Relaxed structures from a DFT study of interstitial P in InAl7N8 (Cm)

They can include metastable forms and reference structures, such as a clean host or a free molecule. Learned potentials proposed many of the starting structures, and made any amorphous part.

A periodic cell (Al28In4N32P, charge +2, atomic moments summing to 0.6 μB), relaxed in r2SCAN with forces of up to 0.16 eV/Å left:
65
Lattice="-5.0701 6.3149 5.4776 5.0701 6.3149 -5.4776 -5.1002 6.3149 -5.4806" pbc="T T T"
Al 0.022 11.019 -8.123
N -0.727 9.448 -7.424
Al -2.613 9.425 -7.274
Al -2.512 12.622 -7.306
N -0.597 12.622 -7.299
Al -2.613 15.819 -7.272
Al -0.903 6.313 -5.458
In 0.017 9.417 -5.473
N 2.137 9.409 -5.453
Al -5.088 9.501 -5.477
N -3.178 9.464 -5.478
In -5.074 12.621 -5.494
N -2.965 12.623 -5.473
Al -0.035 12.623 -5.453
Al -5.088 15.745 -5.476
N -3.177 15.781 -5.475
N 2.527 6.309 -4.849
Al -2.528 11.005 -4.632
Al -2.527 14.239 -4.63
Al -2.679 7.968 -4.454
N -5.773 10.934 -4.509
N -0.663 11.139 -4.493
N -5.772 14.31 -4.509
N -0.79 7.823 -4.417
N -5.568 8.053 -4.422
N -5.568 17.193 -4.422
Al 2.757 8.102 -4.282
Al -5.145 11.021 -2.774
N -3.193 10.986 -2.817
Al 0.009 11.018 -2.763
Al -5.146 14.224 -2.774
N -3.193 14.256 -2.812
Al -0.021 4.745 -2.718
Al -0.022 7.872 -2.717
N -3.169 4.701 -2.64
N 1.904 4.702 -2.643
Al -5.049 7.911 -2.645
N -3.171 7.914 -2.638
N 1.902 7.914 -2.64
Al -2.427 12.619 -2.358
N -0.692 6.308 -1.962
Al -7.714 12.622 -1.953
N -0.628 12.623 -2.013
N -5.798 9.483 -1.947
N -5.814 12.622 -1.914
Al -2.473 3.133 -1.817
N -0.575 3.138 -1.821
Al -2.57 6.308 -1.804
Al -2.474 9.482 -1.817
N -0.575 9.479 -1.819
P -3.66 12.632 -0.433
N -3.162 6.308 0.02
In -5.053 9.513 0.004
N -2.934 9.521 0.024
N -7.971 12.623 -0.003
In -0.047 12.623 -0.001
Al -2.538 4.745 0.921
Al -2.538 7.87 0.92
N -5.733 7.793 0.985
Al -7.745 10.964 1.023
N -5.854 11.114 1.057
Al -2.312 10.83 1.192
N -3.181 4.716 2.721
Al -5.061 7.912 2.715
N -3.181 7.899 2.72
